Calculated properties

B1 Gd1 Ir1 Ni3 [P6/mmm]
functional: DFT-r2SCAN
remark: the magnetic order is undecided
magnetic moment: 1.08 μB per atom

P3 Sc2 [Pmn2₁]
functional: DFT-r2SCAN
volume: 18.6 Å³ per atom

Mn₂P (dimanganese phosphide) [P4/nmm]
functional: DFT-r2SCAN
density: 6.12 g/cm³
cohesive energy: 3.84 eV/atom
states at Fermi level: 0.452 per eV per atom
experiment: Mn2P (P-62m): density = 6.333 g/cm³ (X-ray)

O1 Ti6 [C2/m]
functional: DFT-PBE
density: 4.68 g/cm³
cohesive energy: 5.73 eV/atom
states at Fermi level: 1.03 per eV per atom

SrWO4 [P6222]
functional: DFT-HSE06
computed least direct gap: 6.25 eV

Li₂SiO₃ (dilithium metasilicate) [C222₁]
functional: DFT-r2SCAN
computed band gap: 6.20 eV

Au1 Cs2 I6 Li1 [I4/mmm]
functional: DFT-r2SCAN
magnetic moment: 0.00 μB per atom

SnClF (stannous chlorofluoride) [Pnma]
functional: DFT-r2SCAN
formation energy: -1.80 eV per atom

Li2 Mn2 O3 [I4̄m2]
functional: DFT-r2SCAN
largest atomic moment: 3.86 μB
magnetisation: 0.00 T
lead of parallel spins over the best other order: -248 meV per magnetic atom

Br6 In1 Na2 Sc1 [Cmc2₁]
functional: r²SCAN+rVV10
volume: 29.9 Å³ per atom

MgTi2TaN5 [Cm]
functional: r²SCAN+rVV10
formation energy: -1.50 eV per atom

CsPt2In [I-42d]
functional: DFT-HSE06
computed least direct gap: 0.44 eV

Ag2 O4 Tl1 V1 [I4̄2m]
functional: DFT-r2SCAN
formation energy: -1.41 eV per atom

Na5 Sb4 Ti2 [C2]
functional: DFT-r2SCAN
computed least direct gap: 0.50 eV

Ni1 Sc6 Si2 [I4/mcm]
functional: DFT-PBE
magnetic moment: 0.00 μB per atom

Ca1 Co1 O2 [Fd3̄m]
functional: r²SCAN+U
density: 4.73 g/cm³
energy above competing phases: 53 meV/atom

O8 Te3 [C2]
functional: r²SCAN+rVV10
bulk modulus: 95 GPa

Cl6 Cr1 Tl1 V1 [C2/m]
functional: r²SCAN+U
formation energy: -1.42 eV per atom

CsNO₂ (caesium nitrite) [Imm2]
functional: r²SCAN+rVV10
computed least direct gap: 2.97 eV

CuCoSCl [I212121]
functional: a test of r²SCAN's magnetic order (no splitting calculated)
mean altermagnetic splitting in HSE06: 0.000 eV

Nb (columbium) [P6/mmm]
functional: DFT-PBE
formation energy: 0.18 eV per atom

Li2MnCl4 [Fd-3m]
functional: r²SCAN+U+rVV10
formation energy: -1.85 eV per atom

RbKPt3Au2 [R-3m], no spin
functional: DFT-r2SCAN
formation energy: -0.10 eV per atom

Na3 Se4 Ta1 [I4̄3m]
functional: DFT-PBE
formation energy: -0.98 eV per atom

Ag1 F4 Ni1 [P2/m]
functional: r²SCAN+U
volume: 13.2 Å³ per atom

Cs2K4AsP [P4/mmm]
functional: r²SCAN+rVV10
formation energy: -0.42 eV per atom

NaCuZr2F11 [P-1]
functional: DFT-r2SCAN
computed least direct gap: 1.59 eV

Cd1 F6 Hg2 Pb1 [P4/nmm]
functional: G0W0 from r²SCAN (with r²SCAN's spin-orbit coupling added)
computed least direct gap by G0W0 with spin-orbit coupling: 4.79 eV
computed excess of the least direct gap over the band gap by G0W0 with spin-orbit coupling: 0.78 eV

Gd1 O1 P1 Zn1 [R3̄m]
functional: r²SCAN+rVV10
volume: 16.6 Å³ per atom

CrO (chromous oxide) [P4₂/m]
functional: r²SCAN+U
magnetic moment: 0.50 μB per atom

MnP-type nickel monosilicide
functional: r²SCAN+rVV10
formation energy: -0.49 eV per atom
experiment: formation enthalpy = -20.5 kcal/mol (298 K, listed as formation energy)

Fe3 Ge2 Mn3 P1 [P6̄2m]
functional: DFT-r2SCAN
volume: 12.4 Å³ per atom